According to hybrid DFT (HSE06), the Pt_{Si} defect in magnesium metasilicate post-perovskite (1-in-6 replacement) (remark: doubtful: two programs disagree under PBEsol) has a substitutional energy of 6.88 eV.
At the DFT (LDA) level, the In_{Cu} defect in Cu₂HgSnTe₄ [I4̄2m] (1-in-8 replacement) (remark: doubtful: it includes the strain energy of another functional's geometry) shows a substitutional energy of 0.52 eV.
According to hybrid DFT (HSE06), the Fe_{Mn} defect in MgMnC₂O₆ [R3̄] (1-in-4 replacement) (remark: doubtful: it includes the strain energy of another functional's geometry) has a substitutional energy of 0.91 eV.
According to SevenNet-0 (machine-learned potential), the Gd_{Y} defect (site 2 of 2) in Y₆As₅S [C2/m] (1-in-18 replacement) has a substitutional energy of -0.02 eV.
According to hybrid DFT (HSE06), the Sr_{Ti} defect (site 2 of 2) in D024 TiPt₃ [P6₃/mmc] (1-in-12 replacement) has a substitutional energy of 2.36 eV.
According to DFT (LDA), the Pb_{P} defect (site 2 of 2) in alpha-cadmium diphosphide (1-in-16 replacement) (remark: doubtful: it includes the strain energy of another functional's geometry) has a substitutional energy of 1.72 eV.
At the DFT (r2SCAN) level, the Pd_{Au} defect (6-fold site) in Ca₂Au₉Sn [C2/m] (1-in-27 replacement) shows a substitutional energy of -0.35 eV.
At the r²SCAN+rVV10 level, Co substituting for In in chalcopyrite CuInSe2 [I-42d] (1 in 10) shows a substitutional energy of 1.12 eV.
According to SevenNet-l3i5 (machine-learned potential), the Zn_{Ag} defect in BaSr₂Ag₆ [P6/mmm] (1-in-18 replacement) has a substitutional energy of 0.09 eV.
According to DFT-PBEsol, the Ga_{Pb} defect (site 1 of 5) in Pb₅Sn₂S₅Se₂ [Cm] (1-in-15 replacement) has a substitutional energy of 0.80 eV.
At the DFT (r2SCAN) level, the Te_{Sb} defect in Ca₃InNSb₂ [Immm] (1-in-10 replacement) shows a substitutional energy of -1.33 eV.
At the hybrid DFT (HSE06) level, the Sb_{Sn} defect in Rh₇Sn [Fm3̄m] (1-in-4 replacement) shows a substitutional energy of -0.03 eV.